Within r2SCAN+rVV10, Li2MgUTe4 [P2/m] is found to have a states at Fermi level with spin-orbit coupling of 0.27 per eV per atom.